Computed values

With harmonic transition-state theory on r2SCAN+rVV10//rev-vdW-DF2, we obtain for the reaction Ru(cymene)(tmm)* + O* → Ru(cyclo[C(CH(CH3)2)CHCHC(CH2)CHCH])(tmm)* + OH* on Ru(0001) (cymene: p-cymene, tmm: trimethylenemethane) (remark: the same calculation in rev-vdW-DF2 missed its lab check on barriers; an adsorbate's ring lies on the surface, and has nearly left its metal) a log10 of the backward rate constant in s⁻¹ (300 °C, per site at unit coverages) of -24.9.

Calculations on the reaction TaH2(NH2)Cp2* → TaH(NH2)Cp2* + H* on N-terminated ε-TaN(10-11) with harmonic transition-state theory on RPBE//rev-vdW-DF2 (remark: an adsorbate's ring lies on the surface, and has nearly left its metal; an H atom lies under the surface at this top, so a lower path may exist) yield a log10 of the backward rate constant in s⁻¹ (300 °C, per site at unit coverages) of 4.6.

With harmonic transition-state theory on optB88-vdW//rev-vdW-DF2, we obtain for Si2H6(ads) → SiH3SiH2(ads) + H(ads) on NiSi(010) (Ni/Si termination, b < a < c) (remark: the same calculation in rev-vdW-DF2 missed its lab check on barriers; further bonds break past the saddle) a log10 of the backward rate constant in s⁻¹ (300 °C, per site at unit coverages) of 6.8 and a log10 of the reaction probability per collision from the gas (300 °C) of 0.0.

With harmonic transition-state theory on RPBE//rev-vdW-DF2, we obtain for Si2H6(ads) → SiH3SiH2(ads) + H(ads) on acetylacetonate-covered Rh(211) (1.7 ligands/nm²) (1.78 nm² cell, acac: acetylacetonate) (remark: only an estimate, as no saddle converged) a log10 of the backward rate constant in s⁻¹ (300 °C, per site at unit coverages) of -20.5 and a log10 of the reaction probability per collision from the gas (300 °C, if the layer doesn't block it) of -24.5.

With harmonic transition-state theory on r2SCAN+rVV10//rev-vdW-DF2, we obtain for the reaction SiH4* → SiH3* + H* on Si-terminated tetragonal MoSi2(112) precovered with 6.5 I per nm² (1.24 nm² cell) (remark: the same calculation in rev-vdW-DF2 missed its lab check on clean surfaces' barriers; the surface itself rearranges; the layer rearranges into a lower form than its reference; the layer has a lower arrangement that the search missed) a log10 of the backward rate constant in s⁻¹ (300 °C, per site at unit coverages) of 3.9.

Calculations on the reaction SiCl4* → SiCl3* + Cl* on Si-terminated Mo3Si(110) precovered with 8.9 C per nm² (1.35 nm² cell) with harmonic transition-state theory on rev-vdW-DF2 (remark: this method missed its lab check on clean surfaces' barriers; the surface itself rearranges; an adsorbed state may be short-lived; may include a further rebuilding of the surface; a lower path may have been missed) yield a log10 of the backward rate constant in s⁻¹ (300 °C, per site at unit coverages) of -2.7.

With harmonic transition-state theory on optB88-vdW//rev-vdW-DF2, we obtain for the reaction CH3CH2I* → C2H5* + I* on Mo(110) precovered with 8.9 Cl per nm² (1.12 nm² cell) (remark: the same calculation in rev-vdW-DF2 missed its lab check on clean surfaces' barriers; the layer rearranges into a higher form than its reference, and a lower one may exist; the barrier may be too high, as the path starts above the reactants' lowest state; the saddle is mainly another motion than the bond's breaking) a log10 of the backward rate constant in s⁻¹ (300 °C, per site at unit coverages) of 5.4.

With harmonic transition-state theory on RPBE//rev-vdW-DF2, we obtain for the reaction Ir(PF3)* → Ir* + PF3* on Si-terminated IrSi(011) (axes b < a < c) precovered with 10.2 P per nm² (1.57 nm² surface supercell) (remark: the surface itself rearranges; the layer rearranges into a higher form than its reference, and a lower one may exist; an adsorbed state may be short-lived) a log10 of the backward rate constant in s⁻¹ (300 °C, per site at unit coverages) of 13.1.

Calculations on the reaction Ir(MeCp)(chd)* → Ir(cyclo[CH2CHCHCHCHCH])(MeCp)* + H* on Ir(111) (chd: 1,3-cyclohexadiene) with harmonic transition-state theory on r2SCAN+rVV10//rev-vdW-DF2 (remark: the same calculation in rev-vdW-DF2 missed its lab check on barriers; an adsorbate's ring lies on the surface, and has nearly left its metal) yield a log10 of the backward rate constant in s⁻¹ (300 °C, per site at unit coverages) of -18.6.

With harmonic transition-state theory on RPBE//rev-vdW-DF2, we obtain for the reaction Pt(MeCp)* → Pt(cyclo[C(CH2)CHCHCHCH])* + H* on Pt(111) (remark: an adsorbate's ring lies on the surface, and has nearly left its metal; the barrier may be too low, as DFT didn't follow the whole path) a log10 of the backward rate constant in s⁻¹ (300 °C, per site at unit coverages) of 12.5.

Calculations on the migration of the cyclic ligand from Ru(cyclo[CH2CHCHCHCHCH])* onto the Al/Ru-terminated RuAl(110) surface, leaving a bare Ru adatom with harmonic transition-state theory on r2SCAN+rVV10//rev-vdW-DF2 (remark: the same calculation in rev-vdW-DF2 missed its lab check on barriers; DFT didn't follow the whole path; the slab's lower magnetic state isn't used; further bonds break past the saddle) yield a log10 of the backward rate constant in s⁻¹ (300 °C, per site at unit coverages) of 6.2.

Calculations on the reaction CH3CNC(CH2)CH2* → CH2C(CH2)NCCH2* + H* on Co/Si-terminated CoSi2(110) with harmonic transition-state theory on optB88-vdW//rev-vdW-DF2 (remark: the same calculation in rev-vdW-DF2 missed its lab check on barriers) yield a log10 of the backward rate constant in s⁻¹ (300 °C, per site at unit coverages) of 9.1.